Computed values

reaction H2* → 2 H* on Mo(110) precovered with 1.1 PhEt per nm², 1.75 nm² cell, PhEt: ethylbenzene
functional: r²SCAN+rVV10//rev-vdW-DF2
remark: the same calculation in rev-vdW-DF2 missed its lab check on clean surfaces' barriers
reverse activation barrier from the separately adsorbed products: 1.17 eV
energy of the transition state relative to the gas-phase reactant: -0.44 eV

the gas-phase reaction AlH2(vinyl) → AlH3 + C2H2
functional: transition-state theory on CCSD(T)//PBE0-D3(BJ)
remark: not checked against measurements
log10 of the high-pressure rate constant in s⁻¹ (200 °C): -7.9
log10 of the high-pressure rate constant in s⁻¹ (300 °C): -4.2
log10 of the high-pressure rate constant in s⁻¹ (400 °C): -1.6

gas-phase ion-pair formation e⁻ + V(OiPr)2 → V(OiPr)⁺ + OiPr⁻ + e⁻
functional: B2GP-PLYP-D3(BJ)//ωB97X-D3(BJ)
remark: not checked against measurements
thermochemical threshold energy at 0 K: 9.46 eV

near-interface V_O at Si(001)/SiO2, interface model 2, 5.0 Å into the amorphous SiO2 from interface 1, total charge 0, reaction: Si-Si + H2O → Si-OH + H-Si
functional: r²SCAN+rVV10
remark: one path at one site in one model; may include a change elsewhere in the stack; not checked against measurements
energy of the initial state relative to the neutral site alone and H2O in the gas: -0.57 eV
energy of the transition state relative to the neutral site alone and H2O in the gas: 0.78 eV
energy of the final state relative to the neutral site alone and H2O in the gas: -2.19 eV

the gas-phase reaction Bi(nPr)Cl2 → BiCl2 + nPr
functional: PBE0-D3(BJ)
remark: not checked against measurements
bond dissociation enthalpy at 298 K: 197.7 kJ/mol
reaction entropy at 298 K and 1 bar: 185 J/(mol K)

Si(100)-(2×1), with one H on each dimer atom, band of the Si-H stretch of SiH bonded to three Si (2 modes per cell) at the reacting site after the step Si-H* + RuCp2 → Si-Ru(C5H5)* + CpH, 1.2 nm² cell
functional: rev-vdW-DF2
remark: the product may have lower forms
mean length of the stretching bonds: 1.509 Å

strontium-doped HfO2 in the polar Pca2_1 phase, Sr on 3.12% of cation sites with compensating V_O on 1.56% of O sites, clamped to the polar phase's (111) plane at -3% biaxial strain, in its own lowest orientation, one quasi-random Hf31SrO63 cell
functional: PBEsol
remark: not checked against measurements
energy relative to the polar Pca21 film: -0.4 meV per formula unit

glassy InGaZnO4, O atom (bonded to 1 In, 1 Ga and 1 Zn; 3.96 Å from the defect) at interstitial H (charge -1; as H on metal; nearest metals Zn at 1.7 Å, Zn at 1.8 Å, Ga at 3.0 Å, Ga at 3.0 Å and Zn at 3.2 Å)
functional: HSE06 on r²SCAN geometries
remark: such values missed their lab check; a learned potential made the glass; usually not the lowest form at this charge
quadrupole coupling C_Q of ¹⁷O: 3.56 MHz

RuCpEt(CO)2 adsorbed on amorphous SiO2 with 4.1 F per nm², coverage 0.69 per nm², intact
functional: HSE06-D3//r²SCAN+rVV10
remark: not checked against measurements; one small patch, and a learned potential made the glass; the surface is metastable, as it has a lower form
adsorption energy (negative if bound): -0.89 eV

the gas-phase reaction Ni(CH2CHCH2)Cp → Ni(CH2CHCH2) + Cp
functional: a collision-limit estimate on r²SCAN-D4//PBE0-D3(BJ) with Lindemann falloff
remark: not checked against measurements
log10 of an upper bound on the rate constant in s⁻¹ (300 °C, in 100 Pa of N2): -16.6

CaAu2Ge2 (I4/mmm), r2SCAN structure
functional: PBEsol
product ρλ of resistivity and mean free path (constant mean free path, along a): 17.6 ×10⁻¹⁶ Ω m²
product ρλ of resistivity and mean free path (constant mean free path, along c): 10.1 ×10⁻¹⁶ Ω m²
product ρλ of resistivity and mean free path (constant mean free path, from the conductivity's mean over directions): 14.1 ×10⁻¹⁶ Ω m²

Lu7Te (Cmcm), r2SCAN structure, axes a < b < c
functional: LAK + Boltzmann transport with a constant mean free path
remark: not checked against measurements; a lower, magnetic state may exist
transverse orbital magnetoresistance Δρ/ρ (averaged over three axes, with field times mean free path at 100 T nm): 2.0 %
transverse orbital magnetoresistance Δρ/ρ (averaged over three axes, with field times mean free path at 1000 T nm): 68 %
longitudinal orbital magnetoresistance Δρ/ρ (averaged over three axes, with field times mean free path at 100 T nm): 0.53 %
longitudinal orbital magnetoresistance Δρ/ρ (averaged over three axes, with field times mean free path at 1000 T nm): 9.0 %

HCOO(ads) on Rh(211)
functional: rev-vdW-DF2
remark: this method missed its lab check
formation energy (against H2O(g), CH4(g) and H2(g)): 0.70 eV

Y/Ta co-doped tetragonal HfO2 (P42/nmc) with 12.5% Y and 12.5% Ta on the cation sites, stress-free, one quasi-random Hf24Y4Ta4O64 cell
functional: HSE06 on r²SCAN+rVV10 geometries
remark: not checked against measurements
highest filled level relative to the polar Pca21 phase's (aligned at the anions): -0.07 eV
lowest empty level relative to the polar Pca21 phase's (aligned at the anions): 0.11 eV

wurtzite GaN, Co substituting for Ga, charge -1, spin 3/2, about C3v symmetry, nucleus: N with 4 Ga at 1.93 to 1.96 Å, 4.92 Å from the atom with the most spin, mean of 6 alike
functional: PBEsol on HSE06 geometries
isotropic ¹⁴N hyperfine coupling a: 0.89 MHz
axial ¹⁴N hyperfine coupling b (A∥ = a + 2b): 0.15 MHz
quadrupole coupling eQVzz/h of ¹⁴N: -0.17 MHz
net spin on the atom (in its Voronoi cell): 0.007 electrons

W(CH3)Cl5(ads) on W(110)
functional: r²SCAN+rVV10//rev-vdW-DF2
remark: the same calculation in rev-vdW-DF2 missed its lab check; some starts fell apart, so it may be short-lived
formation energy (against W(s), CH4(g), HCl(g) and H2(g)): -3.77 eV

HfO2:Ce in the polar orthorhombic phase at 6.25% cation substitution, the dopants filling adjacent (010) cation planes in turn, stress-free, Hf30Ce2O64 cell, uniform polarization reversal with oxygen crossing the cation planes, through Pbcm
functional: r²SCAN+rVV10
volume per cation site (at the transition state): 32.76 Å³
calculated band gap (at the transition state): 2.5 eV

amorphous indium zinc oxide with an atomic In:Zn ratio of 1:3, O atom (bonded to 1 In and 3 Zn; 3.43 Å from the defect) at interstitial H (charge -1; as a hydroxyl; nearest metals Zn at 2.0 Å, Zn at 2.2 Å, Zn at 2.6 Å, In at 2.6 Å and Zn at 2.7 Å)
functional: LAK on r²SCAN geometries
remark: such values missed their lab check; a learned potential made the glass; it may ionize in a larger cell; metals trap two of the electrons, and in HSE06 such forms are almost never as stable as charge +1
quadrupole coupling C_Q of ¹⁷O: -2.16 MHz

adsorbed Rh(CH3)(PF3)2 on Al/Rh-terminated RhAl(110)
functional: rev-vdW-DF2
remark: this method missed its lab check
formation energy (against Rh(s), CH4(g), HF(g), PH3(g) and H2(g)): -4.22 eV

gaseous TaEtCl2, name: dichloro(ethyl)tantalum
functional: ωB97M-V//ωB97X-D3(BJ)
remark: a ground state's spin is unsure
change in the cation's energy on relaxing from the neutral's geometry (the cation is rearranged): -0.74 eV
change in the anion's energy on relaxing from the neutral's geometry: -0.10 eV

dissociative electron capture by gaseous CF3CH=CF2 to yield CF3CHCF and F⁻, parent molecule: 1,1,3,3,3-pentafluoropropene
functional: B2GP-PLYP-D3(BJ)//ωB97X-D3(BJ)
remark: not checked against measurements
thermochemical threshold energy at 0 K: 2.06 eV

CH3CHC(O)CHCHCHC* + O* -> CH3CHC(O)CCHCHC* + OH* on Ir (111)
functional: rev-vdW-DF2
C-H distance in the transition state (breaking bond): 1.38 Å
H-O distance in the transition state (forming bond): 1.25 Å
magnitude of the transition state's imaginary frequency (rigid slab): 1428 cm-1
net Bader charge on the adsorbate in the transition state: -1.31 e
zero-point correction to the forward barrier: -0.17 eV

bare Cu(111) surface, reaction hexyne → C6H9* + H* (by C-H scission; hexyne = 3-hexyne), 0.88 nm² cell
functional: optB88-vdW//r²SCAN+rVV10
remark: not checked against measurements
reaction energy (from the separated reactants to the adsorbed products, with the surface annealed): -0.63 eV

HfSiO4 (I4_1/amd), La substituting for Hf, in its lowest form at each charge
functional: r2SCAN
remark: not checked against measurements
relaxation volume (charge -1, Fermi level at the valence band top): 18.2 Å³
relaxation volume (charge -1, Fermi level at the conduction band bottom): 14.3 Å³
slope of the formation energy with tensile biaxial strain in the (001) plane (charge -1, Fermi level at the valence band top): -360 meV/%
slope of the formation energy with tensile strain under uniaxial stress along [100] (charge -1, Fermi level at the valence band top): -171 meV/%

lone Co ad-atom directly on RuO2(110), with no layer in between, unreacted with the surface
functional: r²SCAN+rVV10
remark: this method missed its lab check; the slab's magnetism may be an artefact
binding energy against the free atom (positive if bound): 3.66 eV

H interstitial in amorphous Ga-Zn-O (Ga:Zn = 1:2), mean over samples, Fermi level at the conduction band minimum, against ½H2
functional: r2SCAN
remark: a learned potential made the glass; the activation energy is too high, to judge by measurements
lowest formation energy plus long-range migration barrier (charge +1): 0.43 eV

monoclinic HfO2 (P21/c), F on O's site next to F on O's site, charge 0, on the O site with 3 Hf at 2.04 to 2.14 Å
functional: r2SCAN
remark: such values missed their lab check
initial-state O 1s binding-energy shift from the perfect crystal (one atom 3.8 Å from the defect's centre): -0.08 eV
initial-state O 1s binding-energy shift from the perfect crystal (one atom 3.9 Å from the defect's centre): -0.02 eV
initial-state O 1s binding-energy shift from the perfect crystal (one atom 4.0 Å from the defect's centre, the lower in value of 2 sorts there): -0.18 eV
initial-state O 1s binding-energy shift from the perfect crystal (one atom 4.0 Å from the defect's centre, the higher in value of 2 sorts there): 0.09 eV

gas-phase reaction SiCl3(CH2CH2CH3) + Si(OH)2(OSiH3)2 → Si(OH)(OSiH3)2(OSiCl2(CH2CH2CH3)) + HCl, second reactant: a molecular model of a geminal silanol; surface modeled: silica
functional: ωB97X-D3(BJ)
activation entropy at 298 K and 1 bar (from separated reactants, singlet path): -230.4 J/(mol K)
zero-point contribution to the activation enthalpy (from separated reactants, singlet path): 2.4 kJ/mol

silicon (amorphous, hydrogenated, 10 at.% H, cell formula H12Si108), reaction Si-H + HF → Si-F + H2 of one molecule with one Si-H bond, at one 1.49 Å bond picked for a low transition state, with the attacked Si bonded to H at 1.49, H at 1.49, Si at 2.30 and Si at 2.30 Å, and the leaving H to Si at 1.49 Å, the 2nd of 2 such
functional: r²SCAN on r²SCAN+rVV10 geometries
remark: the same calculation in r2SCAN+rVV10 missed its lab check on reaction energies; a learned potential made the glass; some cells of the glass have a lower form
reaction energy (from the free gas and the empty glass, with the by-product removed to the gas, negative if favourable): -0.98 eV

a-In–Ga–Zn–O with cation ratio In:Ga:Zn = 1:1:2, Zn atom (neighbours O at 1.89, 1.92 and 1.97 Å; nearest metal Zn at 2.69 Å; 2.05 Å from the defect) at an O vacancy holding one H (charge 0; as H on metal; the missing O was bonded to 2 In and 2 Zn; nearest metals In at 1.9 Å, Zn at 2.0 Å, Zn at 2.2 Å, In at 2.7 Å and Zn at 3.5 Å)
functional: r2SCAN
remark: not checked against measurements; a learned potential made the glass; the isotropic part lacks core polarization; this form is never the stable one in HSE06
isotropic ⁶⁷Zn hyperfine coupling: -11.6 MHz
principal ⁶⁷Zn hyperfine value (smallest in size): -5.2 MHz
principal ⁶⁷Zn hyperfine value (middle in size): -13.2 MHz
principal ⁶⁷Zn hyperfine value (largest in size): -16.3 MHz

a-In–Ga–Zn–O with cation ratio In:Ga:Zn = 10:1:1, In atom (with a share of the trapped electrons; neighbours O at 2.15, 2.17, 2.24 and 2.28 Å; nearest metal In at 3.05 Å; 2.03 Å from the defect) at an O vacancy (charge 0; the missing O was bonded to 4 In; nearest metals In at 2.0 Å, In at 2.0 Å, In at 2.5 Å, In at 3.0 Å and Zn at 3.4 Å)
functional: r2SCAN
remark: a learned potential made the glass; it may ionize in a larger cell
gain of s electrons in the atom's sphere (relative to the same atom without the defect): 0.11

CH3F adsorbed on Mo/N-terminated β-Mo2N(001)
functional: detailed balance with unit sticking on optB88-vdW//rev-vdW-DF2
remark: the same calculation in rev-vdW-DF2 missed its lab check on binding energies
log10 of the desorption rate constant in s⁻¹ (200 °C): 9.9
log10 of the desorption rate constant in s⁻¹ (300 °C): 10.7
log10 of the desorption rate constant in s⁻¹ (400 °C): 11.3